## rhombohedral RbEuO2 (R-3m)
r²SCAN results
root-mean-square displacement of Rb along one axis at 298 K: 0.115 angstrom
root-mean-square displacement of Eu along one axis at 298 K: 0.073 angstrom
root-mean-square displacement of O along one axis at 298 K: 0.091 angstrom

## EuVO4 (I41/amd)
r²SCAN results
root-mean-square displacement of Eu along one axis at 298 K: 0.074 angstrom
root-mean-square displacement of V along one axis at 298 K: 0.072 angstrom
root-mean-square displacement of O along one axis at 298 K: 0.102 angstrom